compound & space group & functional & ρ [g/cc] & decomposition energy (negative if stable) [meV per atom] & cohesive energy (E_coh) [eV atom⁻¹] & electronic density of states at the Fermi level N(E_F) [per eV per atom] \\
\hline
tetragonal Bi2MnSr & I4/mmm & PBE & 7.68 & 120 & 2.98 & 0.24 \\
hexagonal Sn2Ga2BaCs & P63/mmc & r2SCAN & 5.12 & 42 & 2.97 & 0.20 \\